Computed values

According to PBEsol, orthorhombic titanium tantalum germanide TiTaGe$_2$ (Pmm2, #25) (lattice parameters set to TiTaSi$_2$ values) has an average nearest-neighbor distance ⟨d$_{NN}$⟩ of 2.579 Å and an average nearest-neighbor distance at the 12-coordinate Ge site of 2.788 Å.
According to r2SCAN, monoclinic MoTiCN (Pm, #6) (lattice parameters set to CrTiCN values) has an average nearest-neighbor distance ⟨d$_{NN}$⟩ of 2.051 Å and an average nearest-neighbor distance at the 6-coordinate Mo site of 2.146 Å.
According to PBE, GaP (P63mc) (on the lattice of InP) has an average nearest-neighbor distance ⟨d$_{NN}$⟩ of 2.578 Å and an average nearest-neighbor distance at the 4-coordinate Ga site of 2.581 Å.
According to PBE, trigonal SrGaGeH (P3m1, #156) (+2% biaxial strain parallel to (10$\bar{1}$0)) (remark: doubtful) has an average nearest-neighbor distance ⟨d$_{NN}$⟩ of 2.165 Å, a distance from hydrogen to the closest atom in its first coordination shell of 1.815 Å and a maximum first-shell H–neighbour separation r$_{max}$ of 1.815 Å.
At the PBE level, trigonal TiSiC$_2$ (P3m1, #156) (lattice parameters set to NbSiC$_2$ values) shows an average nearest-neighbor distance ⟨d$_{NN}$⟩ of 1.967 Å and an average nearest-neighbor distance at the 4-coordinate Ti site of 2.065 Å.
At the PBE level, ZnCdHfGeO6 (R3) (+2.25% biaxial strain in the (0001) plane, other dimensions held) shows an average nearest-neighbor distance ⟨d$_{NN}$⟩ of 2.021 Å, a distance from oxygen to the closest atom in its first coordination shell of 1.952 Å and a maximum first-shell O–neighbour separation r$_{max}$ of 2.223 Å.
At the PBEsol level, hexagonal Si$_4$C$_3$Ge (P6$_3$mc, #186) (under uniaxial strain of -4.5% in the [0001] direction, other dimensions fixed) shows an average nearest-neighbor distance ⟨d$_{NN}$⟩ of 1.931 Å, a distance from silicon to the closest atom in its first coordination shell of 1.872 Å and a maximum first-shell Si–neighbour separation r$_{max}$ of 1.993 Å.
According to PBEsol, defect stannite zinc thiogallate (remark: doubtful) has an average nearest-neighbor distance ⟨d$_{NN}$⟩ of 2.294 Å and a minimum nearest-neighbour distance for Ga of 2.290 Å.
According to PBEsol, hexagonal mercury sulfide (HgS) (P6$_3$mc, #186) (+1.12% shear, axes [11$\bar{2}$0] and [1$\bar{1}$00]) has an average nearest-neighbor distance ⟨d$_{NN}$⟩ of 2.548 Å, a distance from mercury to the closest atom in its first coordination shell of 2.548 Å and a maximum first-shell Hg–neighbour separation r$_{max}$ of 2.556 Å.
At the PBE level, tetragonal Pt-Pd compound PtPd (P4/mmm, #123) (lattice parameters set to PtAu values) shows an average nearest-neighbor distance ⟨d$_{NN}$⟩ of 2.841 Å and an average nearest-neighbor distance at the 12-coordinate Pd site of 2.870 Å.
At the PBE level, wurtzite GaN (P63mc) (+2.4% biaxial strain in the (10-10) plane, other dimensions held) shows an average nearest-neighbor distance ⟨d$_{NN}$⟩ of 1.989 Å, a distance from gallium to the closest atom in its first coordination shell of 1.989 Å and a maximum first-shell Ga–neighbour separation r$_{max}$ of 2.017 Å.
At the PBEsol level, a sheet of Sn2SSe (on the lattice of Ge2SSe) shows an average nearest-neighbor distance ⟨d$_{NN}$⟩ of 2.653 Å, a thickness excluding van der Waals radii of 3.302 Å and a mean radius of the first coordination shell around the tin site of 2.778 Å.
At the PBE+D3(BJ) level, hexagonal AsVSe$_4$ (P$\bar{6}$m2, #187) (lattice parameters set to SbVSe$_4$ values) shows an average nearest-neighbor distance ⟨d$_{NN}$⟩ of 2.609 Å and an average nearest-neighbor distance at the 6-coordinate As site of 2.683 Å.
According to PBE, CsGaS$_2$-mC16 (under uniaxial strain of +1% in the [010] direction, other dimensions fixed) has an average nearest-neighbor distance ⟨d$_{NN}$⟩ of 2.683 Å, a distance from sulfur to the closest atom in its first coordination shell of 2.325 Å and a maximum first-shell S–neighbour separation r$_{max}$ of 2.326 Å.
At the PBE level, Ru2GeSi (P21) (+1.5% uniaxial strain along [010], other dimensions held) shows an average nearest-neighbor distance ⟨d$_{NN}$⟩ of 2.431 Å, a distance from ruthenium to the closest atom in its first coordination shell of 2.416 Å and a maximum first-shell Ru–neighbour separation r$_{max}$ of 3.000 Å.
According to PBE+D3(BJ), monoclinic VPtS$_2$Se$_2$ (C2/m, #12) (under uniaxial strain of +3% in the [001] direction, other dimensions fixed) has an average nearest-neighbor distance ⟨d$_{NN}$⟩ of 2.432 Å, a distance from platinum to the closest atom in its first coordination shell of 2.396 Å and a maximum first-shell Pt–neighbour separation r$_{max}$ of 2.561 Å.
According to PBE, PtNiGeSi (Pm) (+2% biaxial strain in the (010) plane, other dimensions held) has an average nearest-neighbor distance ⟨d$_{NN}$⟩ of 2.398 Å, a distance from nickel to the closest atom in its first coordination shell of 2.306 Å and a maximum first-shell Ni–neighbour separation r$_{max}$ of 2.963 Å.
At the PBEsol level, Ag4FCl3 (P4/mmm) (+1% biaxial strain in the (110) plane, other dimensions held) shows an average nearest-neighbor distance ⟨d$_{NN}$⟩ of 2.500 Å, a distance from fluorine to the closest atom in its first coordination shell of 2.380 Å and a maximum first-shell F–neighbour separation r$_{max}$ of 2.380 Å.
According to PBE, Fe3Ni2 (P4/mmm) (+1.5% biaxial strain in the (100) plane, other dimensions held) has an average nearest-neighbor distance ⟨d$_{NN}$⟩ of 2.500 Å, a distance from nickel to the closest atom in its first coordination shell of 2.500 Å and a maximum first-shell Ni–neighbour separation r$_{max}$ of 2.551 Å.
At the PBEsol level, a freestanding sheet of niobium molybdenum telluride NbMoTe$_4$ (ε$_{biax}$ = +1% in plane) shows an average nearest-neighbor distance ⟨d$_{NN}$⟩ of 2.727 Å, a thickness excluding van der Waals radii of 3.787 Å, a distance from niobium to the closest atom in its first coordination shell of 2.770 Å and a maximum first-shell Nb–neighbour separation r$_{max}$ of 2.787 Å.
At the r2SCAN level, orthorhombic Nb$_2$CSi (Pmmn, #59) (lattice parameters set to Hf$_2$CSi values) shows an average nearest-neighbor distance ⟨d$_{NN}$⟩ of 2.300 Å and an average nearest-neighbor distance at the 2-coordinate Nb site of 2.178 Å.
According to r2SCAN, monoclinic Mg$_3$ZnCd$_2$S$_3$Se$_3$ (Cm, #8) (under uniaxial strain of +3% in the [010] direction, other dimensions fixed) has an average nearest-neighbor distance ⟨d$_{NN}$⟩ of 2.480 Å, a distance from sulfur to the closest atom in its first coordination shell of 2.390 Å and a maximum first-shell S–neighbour separation r$_{max}$ of 2.617 Å.
At the PBEsol level, trigonal Fe-Pt-Ni compound FePtNi (P3m1, #156) ((0001) biaxial strain, ε$_∥$ = +3%, ε$_⊥$ = 0) shows an average nearest-neighbor distance ⟨d$_{NN}$⟩ of 2.534 Å, a distance from platinum to the closest atom in its first coordination shell of 2.663 Å and a maximum first-shell Pt–neighbour separation r$_{max}$ of 2.720 Å.
According to PBEsol, monoclinic AgAlSb$_4$O$_{12}$ (P2/m, #10) (+4.5% shear, axes [100] and [010]) has an average nearest-neighbor distance ⟨d$_{NN}$⟩ of 1.995 Å, a distance from silver to the closest atom in its first coordination shell of 2.263 Å and a maximum first-shell Ag–neighbour separation r$_{max}$ of 2.371 Å.
According to PBE, tetragonal strontium titanium ruthenium oxide Sr$_2$TiRuO$_6$ (I4/m, #87) ((001) biaxial strain, ε$_∥$ = +1%, ε$_⊥$ = 0) has an average nearest-neighbor distance ⟨d$_{NN}$⟩ of 2.126 Å, a distance from oxygen to the closest atom in its first coordination shell of 1.967 Å and a maximum first-shell O–neighbour separation r$_{max}$ of 2.004 Å.
According to rev-vdW-DF2, monoclinic ordered GeS$_{0.125}$Se$_{0.875}$ (Pm, #6) ((001) biaxial strain, ε$_∥$ = +3%, ε$_⊥$ = 0) has an average nearest-neighbor distance ⟨d$_{NN}$⟩ of 2.562 Å, a distance from germanium to the closest atom in its first coordination shell of 2.433 Å and a maximum first-shell Ge–neighbour separation r$_{max}$ of 2.638 Å.
At the PBE level, a freestanding sheet of titanium diselenide (TiSe$_2$) (ε$_{biax}$ = -1% in plane) shows an average nearest-neighbor distance ⟨d$_{NN}$⟩ of 2.559 Å, a thickness excluding van der Waals radii of 3.138 Å, a distance from titanium to the closest atom in its first coordination shell of 2.559 Å and a maximum first-shell Ti–neighbour separation r$_{max}$ of 2.559 Å.
At the PBE level, WNb2C3 (P-3m1) (+2% biaxial strain in the (0001) plane, other dimensions held) shows an average nearest-neighbor distance ⟨d$_{NN}$⟩ of 2.242 Å, a distance from tungsten to the closest atom in its first coordination shell of 2.222 Å and a maximum first-shell W–neighbour separation r$_{max}$ of 2.222 Å.
According to PBEsol, monoclinic HfSiC$_2$ (Cm, #8) (+6.75% shear, axes [010] and [100]) has an average nearest-neighbor distance ⟨d$_{NN}$⟩ of 1.956 Å, a distance from hafnium to the closest atom in its first coordination shell of 2.103 Å and a maximum first-shell Hf–neighbour separation r$_{max}$ of 2.219 Å.
According to PBE, tetragonal scandium tin vanadium oxide ScSn$_2$VO$_6$ (P4/mmm, #123) (lattice parameters set to ScPb$_2$VO$_6$ values) has an average nearest-neighbor distance ⟨d$_{NN}$⟩ of 2.100 Å and an average nearest-neighbor distance at the 12-coordinate Sn site of 2.840 Å.
At the PBE level, Nb8AsP7 (C2) (+1.5% shear strain between [100] and [010]) shows an average nearest-neighbor distance ⟨d$_{NN}$⟩ of 2.534 Å, a distance from phosphorus to the closest atom in its first coordination shell of 2.514 Å and a maximum first-shell P–neighbour separation r$_{max}$ of 2.578 Å.
At the PBEsol level, tetragonal CaPbZrHfO$_6$ (I$\bar{4}$, #82) (lattice parameters set to SrPbZrHfO$_6$ values) shows an average nearest-neighbor distance ⟨d$_{NN}$⟩ of 2.182 Å and an average nearest-neighbor distance at the 8-coordinate Ca site of 2.668 Å.